Calculations on Bi2TaO5 (P21/c, no. 14) with r2SCAN+rVV10 yield a theoretical minimum direct energy gap of 0.18 eV.
With r2SCAN+rVV10, we obtain for ZnNi3S4 (C2, no. 5) a highest magnetic moment on any atom of 1.08 μ_B and a magnetization of 0.00 T.
Calculations on CoGaTaS5 (R3m) with r2SCAN+rVV10 (remark: the magnetic order is undecided) yield a magnetic moment per atom of 0.08 μB per atom.
With r2SCAN, we obtain for YVCo3 (Pmmn) (remark: the magnetic order is undecided) a highest magnetic moment on any atom of 2.01 μ_B, a magnetization of 0.00 T, a magnitude of the spin polarisation of the Fermi-level density of states of 0.00 % and an energetic preference for ferromagnetism over the lowest-lying alternative ordering of -10 meV per magnetic atom.
With r2SCAN+rVV10, we obtain for Bi2SbSe5 (P2/c, no. 13) a V/N of 28.5 Å³ per atom.
With r2SCAN+rVV10, we obtain for BiScTe3 (R-3m, no. 166) a theoretical bandgap energy of 1.22 eV.
With PBEsol+DMFT at 600 K with a fixed double counting, paramagnetic, we obtain for TaMoCo4ZnGa (P4/mmm, no. 123) (double counting: fixed, bands: pbesol, kelvin: 600) a band gap of the paramagnetic state from DMFT of 0.0 eV, a DMFT mass enhancement of 1.92, a DMFT-calculated electronic heat capacity coefficient per f.u. of 61.3 mJ/(mol K²), a maximum persistent local moment μ_loc (one Cartesian component, paramagnetic DMFT) of 0.54 μ_B and a largest instantaneous local magnetic moment along one axis from DMFT of 1.76 μ_B.
Calculations on Ba3CS (P-1) (compare: mixture) with RPBE against the same mixture relaxed again yield an energy above the competing-phase mixture (RPBE) of 17 meV per atom.
With r2SCAN+rVV10, we obtain for PdAuIn2 (Cmcm, no. 63) a theoretical bandgap energy of 0.00 eV.
With HSE06, we obtain for ST12 Ge a theoretical minimum direct energy gap of 0.96 eV.
Calculations on NbO2F (Cmcm, no. 63) with r2SCAN yield a G-modulus of 17 GPa and an E of 47 GPa.
With r2SCAN, we obtain for LaPd6Si3 (P63mc) a magnetic moment per atom of 0.00 μB per atom.
With r2SCAN+U, we obtain for Lu2CuFeO5 (Pmn21, no. 31) a G-modulus of 46 GPa and an E of 126 GPa.
With r2SCAN, we obtain for Sr5O4 (P-3m1, no. 164) a volumetric mass density of 4.56 g/cm3, a decomposition energy (negative if stable) of 42 meV per atom, a cohesive energy of 4.86 eV/atom and an electronic DOS g(EF) of 0.11 per eV per atom.
Calculations on Ti2MoCr (F-43m) with r2SCAN yield a theoretical bandgap energy of 0.00 eV.
Calculations on Fe2Co3Si (P-3m1) with r2SCAN yield a K0 of 213 GPa.
Calculations on NaNi2In3O7 (R-3m) with r2SCAN+U yield a highest magnetic moment on any atom of 1.46 μ_B, a magnetization of 0.00 T, a magnitude of the spin polarisation of the Fermi-level density of states of 0.00 % and an energetic preference for ferromagnetism over the lowest-lying alternative ordering of -101.5 meV per magnetic atom.
With r2SCAN, we obtain for Sr5P2O2 (Pmn21, no. 31) an enthalpy of formation of -1.87 eV/atom.
Calculations on Na7LiCa8As8 (F-43m, no. 216) with HSE06 yield a theoretical bandgap energy of 2.35 eV.
Calculations on NbAs (Pnma, no. 62) with r2SCAN yield a G-modulus of 77.6 GPa and an E of 197 GPa.
Calculations on Ba2HfO4 (I4/mmm, no. 139) with HSE06 yield a theoretical bandgap energy of 4.85 eV.
Calculations on SrScCoRuAg (Pmc21, no. 26) with r2SCAN yield an enthalpy of formation of 0.02 eV/atom.
Calculations on Zr5Si4 (Pnma, no. 62) with r2SCAN yield a magnetic moment per atom of 0.00 μB per atom.
Calculations on AgInS2 (I41/amd, no. 141) with r2SCAN yield a theoretical bandgap energy of 0.00 eV. As measured, AgInS2 (phase not stated) has a band gap of 1.95 eV.